Calculated properties

| crystal | symmetry | system | method | result |
|---|---|---|---|---|
| MnCr4AgSe8 | F-43m, no. 216 | - | DFT (r2SCAN) | lattice constant a 10.66 Å; density 5.503 g/cm³; mean distance to the nearest neighbour 2.510 Å |
| Pt7Mn3 | C2/m, no. 12 | uniaxially strained by -3% along [010] | DFT (r2SCAN) | lattice constant a 14.39 Å; lattice constant b 3.811 Å; lattice constant c 5.577 Å; density 17.00 g/cm³; mean distance to the nearest neighbour 2.709 Å; shortest distance from Pt to its first shell of neighbours 2.692 Å |